First-principles data

orthorhombic BaLa$_2$Se$_4$ in Pnma by r²SCAN+rVV10 shifted to the HSE06 gap => refractive index n along [100] at λ = 589 nm 2.72, n (E ∥ b, λ = 589 nm) 2.71, refractive index along the c axis at 589 nm 2.71